First-principles data

LAK on r2SCAN+rVV10 geometries run on 2H-WS2 (P63/mmc) with As on 2.08% of the S sites (7.7×10²⁰ cm⁻³), bulk layered crystal, periodic array of neutral dopants, at the undoped r2SCAN+rVV10 lattice, no spin-orbit coupling (remark: not checked against measurements) finished: valence band maximum relative to the Fermi level = 0.417 eV, depth of the Fermi level below the CBM = 1.546 eV
r2SCAN meta-GGA run on SiC (F-43m), P on C's site at the coherent twin boundary on (111), a rotation twin, charge +1 (remark: not checked against measurements) finished: dopant segregation energy at the site closest to the fault plane, taken from the side of the polar fault with the lower dopant energy, negative values meaning segregation is favored = 0.041 eV, minimum segregation energy over sites near the planar fault, for the side of the polar fault on which the defect has the lower energy, negative if bound to the fault = -0.031 eV